Computed values

| compound | space group | theory | theoretical band gap [eV] |
|---|---|---|---|
| MoHfLi₂O₆ | R3, No. 146 | DFT (PBEsol) | 3.1 |